Computed values

Task: estimate the r²SCAN+D3(BJ) result for PtPd3Se8 (C2/m, #12).
Answer: density of states within about 0.4 eV of the Fermi level 0.344 states/eV per atom

Q: What does DFT (PBEsol) give for WTlOBr4 (C2/m, #12)?
A: The density of states within about 0.4 eV of the Fermi level is 0.577 states/eV per atom.

Q: What does r²SCAN+SOC give for Li at the Ga position in LaRu2Ga2B (P4/mmm, #123) (1 in every 8 substituted)?
A: The density of states within about 0.4 eV of the Fermi level is 0.383 states/eV per atom.

Task: estimate the HISS result for a two-dimensional crystal of VSn3SSe7 (Pm, #6) (thickness of 2 layers).
Answer: calculated band gap 0.34 eV

Task: estimate the hybrid DFT (HSE06) result for the (001) surface of α-cristobalite SiO2 (P41212) (8.8 Å film).
Answer: calculated band gap 5.44 eV
In experiments on bulk SiO2 (quartz, P3121), the band gap is 9.0 eV (approximate).

Task: estimate the DFT (r2SCAN) result for the (10-10) surface of Pd2Ag7 (P-31m) (17.0 Å film).
Answer: density of states within about 0.2 eV of the Fermi level 0.287 states/eV per atom

Q: What does DFT (r2SCAN) give for Mn2Ta2O7 (C2/m, #12) (remark: not the ground state)?
A: The largest spin moment on one atom is 4.313 μB.

Q: What does r²SCAN+D3(BJ)-ATM give for the (10-10) surface of Sc2Zn2O5 (P-3m1) (11.0 Å film)?
A: The calculated band gap is 2.57 eV.